crystal & symmetry & system & functional & remark & activation energy for vacancy-mediated diffusion at equilibrium, referenced to the most stable site [eV] \\
\hline
silver & Fm$\bar{3}$m, no. 225 & antimony impurity atoms dissolved & optB86b-vdW on r2SCAN geometries & the same calculation in r2SCAN missed its lab check on differences between solutes & 1.45 \\
rhenium & P6$_3$/mmc, no. 194 & osmium impurity atoms dissolved & PBEsol on r2SCAN geometries & the same calculation in r2SCAN missed its lab check on differences between solutes & 5.78 \\
tungsten & Pm$\bar{3}$n, no. 223 & yttrium impurity atoms dissolved & optB86b-vdW on r2SCAN geometries & the same calculation in r2SCAN missed its lab check on differences between solutes & 5.70 \\
niobium & Im$\bar{3}$m, no. 229 & antimony impurity atoms dissolved & PBEsol on r2SCAN geometries & the same calculation in r2SCAN missed its lab check on differences between solutes & 3.24 \\